Computed values

At the r²SCAN+rVV10 level, atomic S adsorbed on α-cristobalite SiO2(101) with 2.4 OSiMe3 and 2.4 OH per nm² (coverage 0.61 per nm²) (remark: distant slab atoms move, so it may depend on the cell's size; one of several forms of this termination; at best metastable, as a reacted form is lower in r2SCAN+rVV10) shows a substrate deformation energy E_def,sub of 0.65 eV, an interaction term of the adsorption energy, with adsorbate and surface in their deformed geometries of -1.31 eV, a nonlocal dispersion contribution to the adsorption energy of -0.19 eV, a ΔE_ZPE on adsorption of 0.04 eV and a maximum harmonic frequency of the adsorbate of 341 cm^-1.
According to r²SCAN+rVV10, C2H4 on NH2/H-terminated Si(100)-(2×1), one of each per dimer, with the NH2 groups all on one side of the dimer row (coverage 0.85 per nm², intact) (remark: at best metastable, as a reacted form is lower in r2SCAN+rVV10) has a substrate deformation energy E_def,sub of 0.01 eV, a deformation energy of the adsorbate of 0.00 eV, an interaction term of the adsorption energy, with adsorbate and surface in their deformed geometries of -0.22 eV, a nonlocal dispersion contribution to the adsorption energy of -0.13 eV, a ΔE_ZPE on adsorption of 0.03 eV and a maximum harmonic frequency of the adsorbate of 3217 cm^-1.
According to r²SCAN+rVV10, SiMe3(NMe2) adsorbed on hydroxylated α-Al2O3(0001), with 15.3 bridging OH per nm² (coverage 0.73 per nm², intact) has a substrate deformation energy E_def,sub of 0.03 eV, a deformation energy of the adsorbate of 0.04 eV, an interaction term of the adsorption energy, with adsorbate and surface in their deformed geometries of -0.89 eV and a nonlocal dispersion contribution to the adsorption energy of -0.44 eV.
At the r²SCAN+rVV10 level, SF6 adsorbed on β-Si3N4(0001) with 6.0 F and 6.0 NH per nm² (coverage 0.67 per nm², intact) shows a substrate deformation energy E_def,sub of 0.00 eV, a deformation energy of the adsorbate of 0.01 eV, an interaction term of the adsorption energy, with adsorbate and surface in their deformed geometries of -0.32 eV and a nonlocal dispersion contribution to the adsorption energy of -0.23 eV.